Computed values

Compound & Space group & System & Method & Remark & Result \\
\hline
Nb (columbium) & Im-3m, #229 & self-supporting film (orientation (110), thickness 3.05 nm), number of atomic layers N = 13 & DFT-r2SCAN & not checked against measurements & energy per atom relative to the bulk crystal at 0 K 0.164 eV atom⁻¹; excess energy normalized by the nominal surface area at 0 K 2.20 J m-2 \\
PtSi (platinum monosilicide) & Pnma, #62 & self-supporting film (orientation (010), thickness 0.18 nm), 1 monolayer & DFT-r2SCAN & not checked against measurements; as cut, the layer is separate chains rather than a bonded sheet; partly reconstructed from the ideal cut & energy per atom relative to the bulk crystal at 0 K 1.750 eV atom⁻¹; excess energy normalized by the nominal surface area at 0 K 1.68 J m-2 \\
NiAl & Pm-3m & free-standing 1.21 nm thick (110) film, 6 atomic layers & PBEsol on rescaled r2SCAN geometries & not checked against measurements & energy per atom relative to the bulk crystal at 0 K 0.218 eV atom⁻¹; excess energy normalized by the nominal surface area at 0 K 1.81 J m-2 \\
Al3Sc (scandium trialuminide) & Pm-3m, #221 & unsupported Ø 1.73 nm nanowire with [100] axial orientation, made, wire stoichiometry Al42Sc14, 56 atoms in the 1D unit cell & PBEsol on rescaled r2SCAN geometries & not checked against measurements & energy per atom relative to the bulk crystal at 0 K 0.417 eV atom⁻¹; excess energy normalized by the nominal surface area at 0 K 1.70 J m-2 \\
Pt & Fm-3m & free-standing 0.44 nm diameter [111] nanowire, 7 atoms per repeat & RPBE on rescaled PBEsol geometries & not checked against measurements & energy per atom relative to the bulk crystal at 0 K 1.627 eV atom⁻¹; excess energy normalized by the nominal surface area at 0 K 1.86 J m-2 \\
CoSi2 & Fm-3m & free-standing 0.85 nm diameter [100] nanowire, 24 atoms per repeat, as Co8Si16 & RPBE on rescaled r2SCAN geometries & not checked against measurements & energy per atom relative to the bulk crystal at 0 K 0.670 eV atom⁻¹; excess energy normalized by the nominal surface area at 0 K 1.77 J m-2 \\
TiN (titanium(III) nitride) & Fm-3m, #225 & self-supporting film (orientation (111), thickness 1.1 nm), 9 atomic planes thick, titanium outermost on each side & RPBE on rescaled r2SCAN geometries & not checked against measurements & energy ΔE above the bulk crystal at T = 0 K with Ti metal as the reservoir for atoms in excess of stoichiometry 0.175 eV atom⁻¹; E_excess/A_nominal at 0 K (surplus atoms vs. metallic Ti) 1.60 J m-2 \\
Cu (copper) & Fm-3m, #225 & unsupported Ø 0.45 nm nanowire with [100] axial orientation, made, 5-atom repeat unit & RPBE on rescaled r2SCAN geometries & not checked against measurements & energy per atom relative to the bulk crystal at 0 K 0.982 eV atom⁻¹; excess energy normalized by the nominal surface area at 0 K 1.47 J m-2 \\
IrAl & Pm-3m, #221 & self-supporting film (orientation (110), thickness 4.02 nm), number of atomic layers N = 19 & DFT-r2SCAN & not checked against measurements & energy per atom relative to the bulk crystal at 0 K 0.082 eV atom⁻¹; excess energy normalized by the nominal surface area at 0 K 1.97 J m-2 \\
Os (osmium) & P6_3/mmc, #194 & unsupported Ø 0.46 nm nanowire with [0001] axial orientation, made, 5-atom repeat unit & DFT-r2SCAN & not checked against measurements; the relaxation wasn't fully converged; magnetic here, unlike the bulk, perhaps spuriously & energy per atom relative to the bulk crystal at 0 K 3.014 eV atom⁻¹; excess energy normalized by the nominal surface area at 0 K 3.91 J m-2 \\
Ta (elemental tantalum) & Im-3m, #229 & self-supporting film (orientation (100), thickness 1.16 nm), number of atomic layers N = 7 & DFT-r2SCAN & not checked against measurements & energy per atom relative to the bulk crystal at 0 K 0.523 eV atom⁻¹; excess energy normalized by the nominal surface area at 0 K 2.68 J m-2 \\
WSi2 (tungsten silicide) & I4/mmm, #139 & unsupported Ø 0.95 nm nanowire with [110] axial orientation, made, wire stoichiometry W8Si16, 24 atoms in the 1D unit cell & PBEsol on rescaled r2SCAN geometries & not checked against measurements; partly reconstructed from the ideal cut & energy per atom relative to the bulk crystal at 0 K 0.953 eV atom⁻¹; excess energy normalized by the nominal surface area at 0 K 2.71 J m-2 \\
NiSi2 (nickel disilicide) & Fm-3m, #225 & unsupported Ø 1.66 nm nanowire with [100] axial orientation, made, wire stoichiometry Ni30Si60, 90 atoms in the 1D unit cell & DFT-r2SCAN & not checked against measurements & energy per atom relative to the bulk crystal at 0 K 0.280 eV atom⁻¹; excess energy normalized by the nominal surface area at 0 K 1.43 J m-2 \\
RuAl (ruthenium monoaluminide) & Pm-3m, #221 & unsupported Ø 0.96 nm nanowire with [111] axial orientation, made, wire stoichiometry Al14Ru14, 28 atoms in the 1D unit cell & PBEsol on rescaled r2SCAN geometries & not checked against measurements & energy per atom relative to the bulk crystal at 0 K 0.965 eV atom⁻¹; excess energy normalized by the nominal surface area at 0 K 2.80 J m-2 \\
RhAl & Pm-3m & free-standing 0.48 nm diameter [100] nanowire, 4 atoms per repeat, as Al2Rh2 & DFT-r2SCAN & not checked against measurements; magnetic here, unlike the bulk, perhaps spuriously & energy per atom relative to the bulk crystal at 0 K 1.740 eV atom⁻¹; excess energy normalized by the nominal surface area at 0 K 2.51 J m-2 \\
MoSi2 (moly disilicide) & I4/mmm, #139 & self-supporting film (orientation (001), thickness 3.13 nm), slab of 24 atomic layers cleaved to leave Si 1.29 Å above the underlying Mo plane on each face & RPBE on rescaled r2SCAN geometries & not checked against measurements & energy per atom relative to the bulk crystal at 0 K 0.118 eV atom⁻¹; excess energy normalized by the nominal surface area at 0 K 2.17 J m-2 \\
Al (aluminium) & Fm-3m, #225 & self-supporting film (orientation (110), thickness 0.42 nm), number of atomic layers N = 3 & RPBE on rescaled r2SCAN geometries & not checked against measurements & energy per atom relative to the bulk crystal at 0 K 0.434 eV atom⁻¹; excess energy normalized by the nominal surface area at 0 K 0.89 J m-2 \\
CuAl2 & I4/mcm & free-standing 1.12 nm thick (101) film, 18 atomic layers, both faces Al-terminated and cut 0.34 Å above the next Cu layer & DFT-r2SCAN & not checked against measurements; partly reconstructed from the ideal cut & energy per atom relative to the bulk crystal at 0 K 0.195 eV atom⁻¹; excess energy normalized by the nominal surface area at 0 K 1.22 J m-2 \\
Ir (iridium) & Fm-3m, #225 & self-supporting film (orientation (110), thickness 0.27 nm), number of atomic layers N = 2 & DFT-r2SCAN & not checked against measurements & energy per atom relative to the bulk crystal at 0 K 1.375 eV atom⁻¹; excess energy normalized by the nominal surface area at 0 K 2.10 J m-2 \\
W & Im-3m & free-standing 0.45 nm thick (110) film, 2 atomic layers & RPBE on rescaled r2SCAN geometries & not checked against measurements & energy per atom relative to the bulk crystal at 0 K 1.323 eV atom⁻¹; excess energy normalized by the nominal surface area at 0 K 2.93 J m-2 \\
TaN & P-6m2 & free-standing 0.43 nm thick (0001) film, 3 atomic layers, both faces Ta-terminated & PBEsol on rescaled r2SCAN geometries & not checked against measurements & energy ΔE above the bulk crystal at T = 0 K with Ta metal as the reservoir for atoms in excess of stoichiometry 1.037 eV atom⁻¹; E_excess/A_nominal at 0 K (surplus atoms vs. metallic Ta) 3.37 J m-2 \\
CoAl & Pm-3m & free-standing 0.42 nm diameter [111] nanowire, 6 atoms per repeat, as Al3Co3 & DFT-PBEsol & not checked against measurements & energy per atom relative to the bulk crystal at 0 K 1.834 eV atom⁻¹; excess energy normalized by the nominal surface area at 0 K 2.74 J m-2 \\
Ru & P63/mmc & free-standing 0.85 nm thick (0001) film, 4 atomic layers & RPBE on rescaled r2SCAN geometries & not checked against measurements & energy per atom relative to the bulk crystal at 0 K 0.490 eV atom⁻¹; excess energy normalized by the nominal surface area at 0 K 2.42 J m-2 \\
NiSi (nickel monosilicide) & Pnma, #62 & self-supporting film (orientation (010), thickness 1.34 nm), number of atomic layers N = 8 & PBEsol on rescaled r2SCAN geometries & not checked against measurements & energy per atom relative to the bulk crystal at 0 K 0.237 eV atom⁻¹; excess energy normalized by the nominal surface area at 0 K 2.14 J m-2 \\
WC (tungsten monocarbide) & P-6m2, #187 & unsupported Ø 0.46 nm nanowire with [10-10] axial orientation, made, wire stoichiometry W4C4, 8 atoms in the 1D unit cell & PBEsol on rescaled r2SCAN geometries & not checked against measurements; partly reconstructed from the ideal cut & energy per atom relative to the bulk crystal at 0 K 2.333 eV atom⁻¹; excess energy normalized by the nominal surface area at 0 K 4.14 J m-2 \\
Ag & Fm-3m & free-standing 0.48 nm diameter [110] nanowire, 3 atoms per repeat & RPBE on rescaled r2SCAN geometries & not checked against measurements & energy per atom relative to the bulk crystal at 0 K 0.709 eV atom⁻¹; excess energy normalized by the nominal surface area at 0 K 0.75 J m-2 \\
PtAl & P2_13, #198 & unsupported Ø 1.2 nm nanowire with [110] axial orientation, made, wire stoichiometry Al27Pt27, 54 atoms in the 1D unit cell & PBEsol on rescaled r2SCAN geometries & not checked against measurements & energy per atom relative to the bulk crystal at 0 K 0.641 eV atom⁻¹; excess energy normalized by the nominal surface area at 0 K 2.14 J m-2 \\
VSi2 (vanadium disilicide) & P6_222, #180 & self-supporting film (orientation (10-10), thickness 0.35 nm), atomic layers: 5, termination: Si on both faces, as-cut spacing to next Si layer: 0.64 Å & DFT-r2SCAN & not checked against measurements; magnetic here, unlike the bulk, perhaps spuriously & E − E_bulk per atom (0 K, μ of excess atoms set to that of diamond-cubic Si) 0.762 eV atom⁻¹; excess energy per unit nominal surface area at 0 K with diamond-structure silicon as the reference for surplus atoms 1.70 J m-2 \\
Co (cobalt metal) & Fm-3m, #225 & self-supporting film (orientation (100), thickness 0.69 nm), number of atomic layers N = 4 & r2SCAN on rescaled PBEsol geometries & not checked against measurements & energy per atom relative to the bulk crystal at 0 K 0.474 eV atom⁻¹; excess energy normalized by the nominal surface area at 0 K 2.46 J m-2 \\
Pd2Si & P-62m & free-standing 0.79 nm diameter [0001] nanowire, 12 atoms per repeat, as Pd8Si4 & PBEsol on rescaled r2SCAN geometries & not checked against measurements & energy per atom relative to the bulk crystal at 0 K 0.939 eV atom⁻¹; excess energy normalized by the nominal surface area at 0 K 2.12 J m-2 \\